Compound; Symmetry; System; Theory; Remark; Result; expt.
Ta3W3Mo2; Amm2, No. 38; point defect Nb_Ta (next to 2 Mo, 2 Ta and 4 W), sublattice concentration 1/12; r2SCAN+SOC; -; DOS within ~0.4 eV of EF 0.566 states/eV per atom; -
Mn2FeNi; I-4m2; -; HSE06; doubtful: it includes the strain energy of another functional's geometry; formation energy 0.68 eV per atom; -
(101)-oriented Mg4ZrAg5 surface; P4/mmm, No. 123; t_film = 12.4 Å; HSE12s; doubtful: it includes the strain energy of another functional's geometry; surface energy per unit area 1.11 J/m^2; -
MgHN; Ama2; P substituting for N, 1 in 16; LDA; -; "theoretical maximum gap around the Fermi energy 2.254 eV; theoretical energy gap between occupied and unoccupied states 2.254 eV"; -
SrMn2C2; I4/mmm, No. 139; -; r2SCAN; -; net magnetic moment μ 0.83 Bohr magnetons per atom; -
Zr5S2; C2/c; (001) surface, 15.9 Å film; r2SCAN+SOC; -; E_vac − EF 3.51 eV; -
CuNiIrS4; Imma, No. 74; -; optB88-vdW; -; DOS within ~0.4 eV of EF 0.511 states/eV per atom; -
VRuO3; P-1; (010) surface, 4.2 Å film; r2SCAN; -; E_vac − E_CBM 5.05 eV; -
CsK2AsO4; I-42m, No. 121; -; HSE03; -; "theoretical direct band gap 4.981 eV; harmonic average of the effective mass of holes over crystal directions 3.593 m_0"; -
Rb2PdO2; Cmc21, No. 36; point defect Cs_Rb (4-fold site), sublattice concentration 1/12; DD-RSH-CAM; -; "theoretical maximum gap around the Fermi energy 4.907 eV; theoretical energy gap between occupied and unoccupied states 4.907 eV"; -
Ba2SrIn; I-4; -; PBEsol; without LO-TO splitting; highest Γ-point phonon frequency 96 cm⁻¹; -
Nb2RhS6; -; point defect Vac_Rh^0 in a sheet, pure-element reservoirs, 45-atom supercell; r2SCAN+SOC; -; formation energy 3.16 eV; -
Ag5Au3Sn; Imm2, No. 44; -; r2SCAN; -; "density 12.80 g/cc; ⟨dNN⟩ 2.886 angstrom; mean nearest-neighbour (NN) distance of silver for a coordination number of 12 2.938 angstrom; mean nearest-neighbour (NN) distance of gold for a coordination number of 12 2.941 angstrom"; -
BaSnS3; C2/m, No. 12; -; MACE-MPA-0 (machine-learned potential); -; Debye temperature from elastic constants 189.2 K; -
(001)-oriented CaC2-type YC2 surface; -; t_film = 9.2 Å; MS0; doubtful: it includes the strain energy of another functional's geometry; surface energy per unit area 1.10 J/m^2; -
(111)-oriented L12 TiAl3 surface; Pm-3m, No. 221; t_film = 9.1 Å; MS-PBEl; -; DOS within ~0.2 eV of EF 0.360 states/eV per atom; -
(100)-oriented Ti2Pd2Ag surface; P4/mbm, No. 127; t_film = 7.4 Å; PBEsol; -; surface energy per unit area 2.07 J/m^2; -
SrRu2IrGa4; R-3m, No. 166; point defect Sr_i^0, pure-element reservoirs, 32-atom supercell; SevenNet-0 (machine-learned potential); -; formation energy 3.55 eV; -
Hf2TiSnS8; C2/m, No. 12; -; HISS; -; theoretical electronic band gap 1.58 eV; -
Sc2Ni6Si; -; (0001) film, about 11 Å thick (on the ordered crystal's own axes), with Pt for the outermost Ni; HSE06; -; DOS within ~0.2 eV of EF 0.349 states/eV per atom; -
ZnCN2; I-42d, No. 122; point defect Cd_Zn, sublattice concentration 1/12; LDA; doubtful: it includes the strain energy of another functional's geometry; energy of substitution 1.05 eV; -
SnGeSe2; P3m1, No. 156; point defect Li_Ge (site 2 of 3), sublattice concentration 1/9; MACE-MPA-0 (machine-learned potential); -; energy of substitution -1.76 eV; -
HfZrCoAs; -; (100) film, thickness ≈ 10 Å, indices referred to the ordered cell; HSEsol; -; E_vac − EF 4.03 eV; -
(110)-oriented GaInAs2 surface; Pmc21, No. 26; t_film = 10.7 Å; HSE06; -; theoretical electronic band gap 1.40 eV; Ga0.5In0.5As (alloy): band gap 0.8 eV (polycrystal, 100 K, direct, n = 5e16 to 2.5e18 cm-3, photoconductivity)